{"compound": "Rb3LuSi2O7", "space_group": "P63/mmc, No. 194", "method": "r²SCAN shifted to the HSE06 gap", "direct absorption onset at α = 1 μm⁻¹ [eV]": 6.26, "theoretical onset energy in excess of the band gap E_g [eV]": 0.89, "direct absorption onset at α = 10 μm⁻¹ [eV]": 7.84, "589 nm absorption coefficient due to k-conserving transitions [per μm]": 0.00, "η_max of an ideal 0.5 μm thick solar cell (direct transitions only) [%]": 0.0}
{"compound": "C9H13NO3", "space_group": "P21, No. 4", "method": "r²SCAN+rVV10 shifted to the HSE06 gap", "direct absorption onset at α = 1 μm⁻¹ [eV]": 4.63, "theoretical onset energy in excess of the band gap E_g [eV]": 0.03, "direct absorption onset at α = 10 μm⁻¹ [eV]": 4.69, "589 nm absorption coefficient due to k-conserving transitions [per μm]": 0.00, "η_max of an ideal 0.5 μm thick solar cell (direct transitions only) [%]": 0.0}
{"compound": "BiZnF5", "space_group": "C2/c, No. 15", "method": "r²SCAN shifted to the HSE06 gap + spin-orbit coupling", "direct absorption onset at α = 1 μm⁻¹ [eV]": 4.80, "theoretical onset energy in excess of the band gap E_g [eV]": 0.03, "direct absorption onset at α = 10 μm⁻¹ [eV]": 4.95, "589 nm absorption coefficient due to k-conserving transitions [per μm]": 0.00, "η_max of an ideal 0.5 μm thick solar cell (direct transitions only) [%]": 0.0}
{"compound": "BiGaO3", "space_group": "R3c, No. 161", "method": "r²SCAN shifted to the HSE06 gap + spin-orbit coupling", "direct absorption onset at α = 1 μm⁻¹ [eV]": 4.03, "theoretical onset energy in excess of the band gap E_g [eV]": 0.17, "direct absorption onset at α = 10 μm⁻¹ [eV]": 4.11, "589 nm absorption coefficient due to k-conserving transitions [per μm]": 0.00, "η_max of an ideal 0.5 μm thick solar cell (direct transitions only) [%]": 0.0}